First-principles data

Crystal; Symmetry; System; Theory; Remark; Midgap formation energy [eV]
t-ZrO₂; -; rhenium replacing zirconium (Re(Zr)), at the defect's most favorable μ limit; r2SCAN with HSE06 band edges; -; 1.09
DyNbO4; I41/a; Ti on Nb's site, in the growth that favours it most; r2SCAN with HSE06 band edges; further charges may be stable; 0.00
ScVO4; Cmcm; Cl on O's site, site 8f at 0 0.24 0.04, in the growth that favours it most; r2SCAN with HSE06 band edges; further charges may be stable; 0.52
TiSiO4; F-43m; Al on Si's site, in the growth that favours it most; r2SCAN with HSE06 band edges; further charges may be stable; 0.87
hexagonal ZnTiO₃; -; zinc self-interstitial (Znᵢ), at the defect's most favorable μ limit; r2SCAN with HSE06 band edges; further charges may be stable; 0.03
WO₃; P2₁/c; niobium replacing tungsten (Nb(W)), at the defect's most favorable μ limit; r2SCAN with HSE06 band edges; -; 1.14
ordered In₁.₅Ga₀.₅O₃; R3̄; indium self-interstitial (Inᵢ), at the defect's most favorable μ limit; r2SCAN with HSE06 band edges; further charges may be stable; -0.51
CdZnTe2; Cm; Mn on Zn's site, site 2a at 0.49 0 0.49, in the growth that favours it most; r2SCAN+rVV10 with HSE06 band edges; -; 0.03
ZnV2O6; Pbcn; F on O's site, site 8d at 0.25 0.36 0.4, in the growth that favours it most; r2SCAN with HSE06 band edges; further charges may be stable; -0.67
ordered Sn₀.₁₂₅Ge₀.₈₇₅Te; R3m; antisite tellurium on the tin sublattice (Te(Sn)), at the defect's most favorable μ limit; r2SCAN+rVV10 with HSE06 band edges; -; 0.81
Ba₃(PO₄)₂; R3̄m; sulfur replacing oxygen (S(O)), growth environment most conducive to this defect, lattice site 6c (0, 0, 0.33); r2SCAN with HSE06 band edges; -; 0.77
olivine-type Mg₂GeSe₄; -; manganese replacing magnesium (Mn(Mg)), Wyckoff position 4a at (0, 0, 0), chemical potentials most favourable to the defect; r2SCAN with HSE06 band edges; -; 0.06
KNa₂O(OH); I4mm; potassium self-interstitial (Kᵢ), at the defect's most favorable μ limit; r2SCAN with HSE06 band edges; -; 1.05
AlF3; Cmcm; Si on Al's site, site 8d at 0.25 0.25 0, in the growth that favours it most; r2SCAN with HSE06 band edges; -; -0.28
AgAlGe₂O₆; C2/c; gallium replacing germanium (Ga(Ge)), in equilibrium with the host's decomposition products; r2SCAN with HSE06 band edges; further charges may be stable; 0.56
MgP₂O₆; C2/c; copper replacing magnesium (Cu(Mg)), growth environment most conducive to this defect, lattice site 4c (0.25, 0.25, 0); r2SCAN with HSE06 band edges; -; 0.14
baddeleyite-type NbON; -; antisite nitrogen on the oxygen sublattice (N(O)), in equilibrium with the host's decomposition products; r2SCAN with HSE06 band edges; -; 1.85
double perovskite Ba₂InNbO₆; -; interstitial hydrogen (Hᵢ), at the defect's most favorable μ limit; r2SCAN with HSE06 band edges; -; 0.98
Mg₆SnO₈; Fm3̄m; holmium replacing magnesium (Ho(Mg)), at the defect's most favorable μ limit; r2SCAN with HSE06 band edges; "further charges may be stable; The perfect crystal gains by a distortion that a defect or a carrier set off in another calculation, so it is probably unstable at 0 K, and these numbers are for the undistorted form"; 1.05
dehydroxylated pyrophyllite (Al2Si4O11); P-1; Ti on Al's site, in the growth that favours it most; r2SCAN+rVV10 with HSE06 band edges; -; 0.30
beta-TaON; P2₁/c; tantalum self-interstitial (Taᵢ), at the defect's most favorable μ limit; r2SCAN with HSE06 band edges; further charges may be stable; 2.52
TbPO4; I41/amd; N on O's site, in the growth that favours it most; r2SCAN with HSE06 band edges; -; 1.29
Bi₃Ga₅O₁₂; Ia3̄d; lead replacing bismuth (Pb(Bi)), at the defect's most favorable μ limit; r2SCAN with HSE06 band edges; -; -0.21
PbTiO₃; C2/c; niobium replacing titanium (Nb(Ti)), Wyckoff site 4e at 0, 0.7, 0.25, growth conditions giving the lowest defect formation energy; r2SCAN with HSE06 band edges; -; -0.09